Within DD-RSH-CAM, Sc4Ti3O12 (P-1) is found to have a calculated band-gap energy of 5.53 eV.
tetragonal ordered RaHf₀.₇₅Ti₀.₂₅O₃ (P4/mmm) was studied in HSE06 hybrid DFT, where its calculated band-gap energy equals 3.32 eV.
tetragonal SnGa₂MgN₄ (I4̄2m) was studied in HSE06 hybrid DFT, where its calculated band-gap energy equals 2.29 eV.
rhombohedral In₂Hg₂S (R3̄m) was studied in r2SCAN meta-GGA, where its calculated band-gap energy equals 0.00 eV.